{"formula": "near-interface H interstitial in the nitrided SiO2/4H-SiC(11-20) stack", "case": "4.9 Å into the amorphous SiO2 from interface 2, bonded to 1 O at charge +1, bonded to 1 Si at charge -1", "xc": "HISS", "remark": "one site in one model; its depth differs with its charge; the same calculation in HSE06 missed its lab check", "effective correlation energy U (negative for negative-U behavior), charge state 0 [eV]": -0.89}
{"formula": "interstitial O near a-SiO2 on a-InGaZnO4, model 2", "case": "1.1 Å into the amorphous SiO2 from interface 2, bonded to 1 In + 1 O at charge +1, bonded to 3 In at charge -2", "xc": "HISS", "remark": "one site in one model; includes a wider rearrangement of the stack; the defect moves or rebonds away from this site; not converged with the cell's size; its depth differs with its charge; the same calculation in HSE06 missed its lab check", "effective correlation energy U (negative for negative-U behavior), charge state 0 [eV]": 1.00}
{"formula": "interstitial oxygen near the interface between amorphous Al2O3 and the underlying amorphous In3GaZn2O8", "case": "2.6 Å into the amorphous In3GaZn2O8 from interface 2, bonded to 1 O + 1 Zn at charge +1, bonded to 1 Ga + 1 In + 1 Zn at charge -2", "xc": "HSE06", "remark": "one site in one model; not converged with the cell's size; its depth differs with its charge; this method missed its lab check", "effective correlation energy U (negative for negative-U behavior), charge state 0 [eV]": 0.54}
{"formula": "an O vacancy near the interface of amorphous La2O3 on amorphous SiO2", "case": "4.4 Å into the amorphous SiO2 from interface 1, at a site bonded to 2 Si", "xc": "r2SCAN", "remark": "one site in one model; includes a wider rearrangement of the stack; not converged with the cell's size; an unsure charge correction; the same calculation in HSE06 missed its lab check", "effective correlation energy U (negative for negative-U behavior), charge state +1 [eV]": 0.64}
{"formula": "In-for-As substitution near the interface of HfO2 with In-terminated InAs(001)", "case": "5.0 Å into the InAs from interface 2, the lower cation-terminated (001) face of InAs against HfO2, at a site bonded to 4 In", "xc": "HISS", "remark": "one site in one model; includes a wider rearrangement of the stack; the same calculation in HSE06 missed its lab check", "effective correlation energy U (negative for negative-U behavior), charge state +2 [eV]": 0.05}
{"formula": "O vacancy near the interface between amorphous Al2O3 and monolayer WSe2, Al2O3 on top", "case": "5.5 Å into the amorphous Al2O3 from interface 2, at a site bonded to 3 Al", "xc": "HISS", "remark": "one site in one model; includes a wider rearrangement of the stack; an unsure charge correction; a lower structure may be missing; the same calculation in HSE06 missed its lab check", "effective correlation energy U (negative for negative-U behavior), charge state +1 [eV]": -1.22}
{"formula": "interface-adjacent H interstitial in the HfO2/GaN(0001) heterostructure", "case": "4.6 Å into the amorphous HfO2 from interface 2, the N face, (000-1), of GaN against HfO2, bonded to 1 O at charge +1, bonded to 3 Hf at charge -1", "xc": "HSE06", "remark": "one site in one model; the H stays a proton, with its electrons on the stack's own atoms; not converged with the cell's size; this method missed its lab check", "effective correlation energy U (negative for negative-U behavior), charge state 0 [eV]": -1.92}
{"formula": "nitrogen vacancy near the Si3N4/GaN(1-100) interface", "case": "4.4 Å into the GaN from interface 2, at a site bonded to 4 Ga", "xc": "r2SCAN", "remark": "one site in one model; the same calculation in HSE06 missed its lab check", "effective correlation energy U (negative for negative-U behavior), charge state 0 [eV]": 0.17}